[r²SCAN] amorphous multicomponent oxide with In, Ga and Zn cations in a mole ratio of 1:1:4, O atom (bonded to 1 In and 3 Zn; 3.36 Å from the defect) at an O vacancy holding one H (charge -1; as H on metal; the missing O was bonded to 4 Zn; nearest metals Zn at 1.9 Å, Zn at 2.1 Å, Zn at 2.1 Å, Zn at 2.8 Å and Zn at 3.0 Å) (remark: such values missed their lab check; a learned potential made the glass; it may ionize in a larger cell; metals trap two of the electrons, and in HSE06 such forms are almost never as stable as charge +1): ¹⁷O quadrupole coupling constant (C_Q) = -3.07 MHz, asymmetry parameter of the nuclear quadrupole interaction = 0.79
[r²SCAN] InGaZnO4 (amorphous, low density, 4.75 g/cm³), O atom (bonded to 1 In, 1 Ga and 1 Zn; 1.99 Å from the defect) at interstitial H (charge +1; as a hydroxyl; nearest metals Zn at 2.4 Å, Zn at 2.4 Å, Ga at 2.7 Å, In at 2.9 Å and Zn at 3.4 Å) (remark: such values missed their lab check; a learned potential made the glass): ¹⁷O quadrupole coupling constant (C_Q) = -3.11 MHz, asymmetry parameter of the nuclear quadrupole interaction = 0.62
[LAK on r2SCAN geometries] amorphous Ga2O3, O atom (bonded to 3 Ga; 3.30 Å from the defect) at an O vacancy (charge +2; the missing O was bonded to 3 Ga; nearest metals Ga at 1.9 Å, Ga at 2.0 Å, Ga at 2.1 Å, Ga at 2.7 Å and Ga at 2.9 Å) (remark: such values missed their lab check; a learned potential made the glass): ¹⁷O quadrupole coupling constant (C_Q) = 5.67 MHz
[r²SCAN] amorphous In-Ga-Zn oxide (In:Ga:Zn = 1:2:1), O atom (bonded to 1 In, 1 Ga and 1 Zn; 2.76 Å from the defect) at an O vacancy (charge 0; the missing O was bonded to 3 In; nearest metals In at 1.8 Å, In at 2.0 Å, In at 2.6 Å, Ga at 3.4 Å and Ga at 4.0 Å) (remark: such values missed their lab check; a learned potential made the glass; includes a lasting rearrangement of the glass): ¹⁷O quadrupole coupling constant (C_Q) = 6.12 MHz, asymmetry parameter of the nuclear quadrupole interaction = 0.29
[r²SCAN] amorphous multicomponent oxide with In, Ga and Zn cations in a mole ratio of 3:1:2, O atom (bonded to 1 In, 1 Ga and 1 Zn; 3.42 Å from the defect) at interstitial H (charge +1; as a hydroxyl; nearest metals Zn at 2.2 Å, Ga at 2.5 Å, Ga at 2.8 Å, Zn at 2.8 Å and In at 3.0 Å) (remark: such values missed their lab check; a learned potential made the glass): ¹⁷O quadrupole coupling constant (C_Q) = 5.82 MHz, asymmetry parameter of the nuclear quadrupole interaction = 0.77
[LAK on r2SCAN geometries] amorphous multicomponent oxide with In, Ga and Zn cations in a mole ratio of 1:1:2, O atom (neighbours Zn at 1.99 Å (which has 4 O), In at 2.09 Å (6 O), In at 2.10 Å (6 O), Zn at 2.11 Å (3 O); 2.53 Å from the defect) at interstitial H (charge -1; as H on metal; nearest metals Zn at 1.6 Å, Zn at 1.9 Å, Zn at 2.6 Å, Ga at 2.8 Å and Zn at 3.2 Å) (remark: such values missed their lab check; a learned potential made the glass; usually not the lowest form at this charge): ¹⁷O quadrupole coupling constant (C_Q) = 1.55 MHz, asymmetry parameter of the nuclear quadrupole interaction = 0.47
[HSE06 on r2SCAN geometries] amorphous ternary oxide containing gallium and zinc in a mole ratio of 5 to 1, O atom (bonded to 3 Ga; 3.37 Å from the defect) at an O vacancy holding two H (charge 0; as two H on metals; the missing O was bonded to 2 Ga and 2 Zn; nearest metals Zn at 1.8 Å, Ga at 2.0 Å, Ga at 2.1 Å, Zn at 2.3 Å and Ga at 3.3 Å) (remark: such values missed their lab check; a learned potential made the glass): ¹⁷O quadrupole coupling constant (C_Q) = 5.91 MHz
[HSE06 on r2SCAN geometries] amorphous multicomponent oxide with In, Ga and Zn cations in a mole ratio of 2:1:2, O atom (bonded to 2 In, 1 Ga and 1 Zn; 3.74 Å from the defect) at an O vacancy holding one H (charge +1; as H on metal; the missing O was bonded to 1 In and 2 Ga; nearest metals Ga at 2.1 Å, Ga at 2.4 Å, In at 2.7 Å, Zn at 3.2 Å and Zn at 3.2 Å) (remark: such values missed their lab check; a learned potential made the glass): ¹⁷O quadrupole coupling constant (C_Q) = -2.96 MHz
[HSE06 on r2SCAN geometries] amorphous ternary oxide containing indium and zinc in a mole ratio of 1 to 3, O atom (bonded to 1 In and 3 Zn; 3.39 Å from the defect) at interstitial H (charge -1; as a hydroxyl; nearest metals In at 2.4 Å, Zn at 2.5 Å, Zn at 2.6 Å, Zn at 2.8 Å and Zn at 2.9 Å) (remark: such values missed their lab check; a learned potential made the glass; it may ionize in a larger cell; metals trap two of the electrons, and in HSE06 such forms are almost never as stable as charge +1; includes a lasting rearrangement of the glass; the sign means little, as η is near 1): ¹⁷O quadrupole coupling constant (C_Q) = -2.08 MHz
[r²SCAN] amorphous multicomponent oxide with In, Ga and Zn cations in a mole ratio of 4:2:3, O atom (bonded to 1 In, 1 Ga and 2 Zn at 1.97 to 2.23 Å), quenched sample no. 5, free of defects (remark: such values missed their lab check; a learned potential made the glass; the sign means little, as η is near 1): ¹⁷O quadrupole coupling constant (C_Q) = 1.31 MHz, asymmetry parameter of the nuclear quadrupole interaction = 0.91
[LAK on r2SCAN geometries] amorphous ternary oxide containing indium and zinc in a mole ratio of 1 to 2, O atom (bonded to 1 In and 3 Zn; 2.72 Å from the defect) at an O vacancy holding one H (charge -1; as H on metal; the missing O was bonded to 4 In; nearest metals In at 1.9 Å, In at 2.2 Å, In at 2.3 Å, In at 2.7 Å and Zn at 2.9 Å) (remark: such values missed their lab check; a learned potential made the glass; it may ionize in a larger cell; metals trap two of the electrons, and in HSE06 such forms are almost never as stable as charge +1): ¹⁷O quadrupole coupling constant (C_Q) = 3.79 MHz
[r2SCAN with semicore states] amorphous Ga-Zn oxide (Ga:Zn = 1:1), O atom (bonded to 3 Ga and 1 Zn at 1.89 to 2.01 Å), defect-free, quenched sample 2 (remark: such values missed their lab check; a learned potential made the glass): ¹⁷O quadrupole coupling constant (C_Q) = 2.78 MHz
[LAK on r2SCAN geometries] amorphous In-Ga oxide (In:Ga = 1:2), O atom (bonded to 2 In and 1 Ga; 3.13 Å from the defect) at interstitial H (charge -1; as a hydroxyl; nearest metals Ga at 2.4 Å, In at 2.5 Å, In at 2.8 Å, Ga at 2.9 Å and Ga at 3.0 Å) (remark: such values missed their lab check; a learned potential made the glass; it may ionize in a larger cell; metals trap two of the electrons, and in HSE06 such forms are almost never as stable as charge +1): ¹⁷O quadrupole coupling constant (C_Q) = 4.67 MHz
[r²SCAN] amorphous multicomponent oxide with In, Ga and Zn cations in a mole ratio of 1:3:6, O atom (neighbours Ga at 1.89 Å (which has 4 O), Ga at 1.97 Å (3 O), Zn at 2.15 Å (5 O), Zn at 2.18 Å (4 O); 2.55 Å from the defect) at an O vacancy holding one H (charge -1; as H on metal; the missing O was bonded to 2 Ga and 1 Zn; nearest metals Ga at 1.8 Å, Zn at 2.0 Å, Ga at 2.4 Å, Zn at 2.5 Å and Zn at 3.1 Å) (remark: such values missed their lab check; a learned potential made the glass; it may ionize in a larger cell; metals trap two of the electrons, and in HSE06 such forms are almost never as stable as charge +1): ¹⁷O quadrupole coupling constant (C_Q) = -1.07 MHz, asymmetry parameter of the nuclear quadrupole interaction = 0.41
[r²SCAN] amorphous multicomponent oxide with In, Ga and Zn cations in a mole ratio of 10:1:1, O atom (bonded to 2 In and 1 Ga; 3.21 Å from the defect) at interstitial H (charge +1; as a hydroxyl; nearest metals In at 2.6 Å, In at 2.7 Å, In at 2.8 Å, Ga at 3.0 Å and In at 3.2 Å) (remark: such values missed their lab check; a learned potential made the glass): ¹⁷O quadrupole coupling constant (C_Q) = 4.97 MHz, asymmetry parameter of the nuclear quadrupole interaction = 0.28
[LAK on r2SCAN geometries] amorphous In-Ga oxide (In:Ga = 1:1), O atom (bonded to 2 In and 1 Ga; 2.60 Å from the defect) at interstitial H (charge -1; as H on metal; nearest metals Ga at 1.6 Å, In at 1.8 Å, Ga at 3.3 Å, In at 3.3 Å and In at 3.5 Å) (remark: such values missed their lab check; a learned potential made the glass; usually not the lowest form at this charge; includes a lasting rearrangement of the glass): ¹⁷O quadrupole coupling constant (C_Q) = 5.52 MHz